Simulation summary

diamond (111) with mixed Cl/F/H termination (1/3 ML each) under −2% strain | VASP (HSE06) | IP: 6.66 eV | χ: 1.32 eV
H/OH-functionalized (111) diamond (H:OH = 2:1, ε = −1.5%) | hybrid DFT (HSE06) | IP: 4.35 eV | χ: -0.991 eV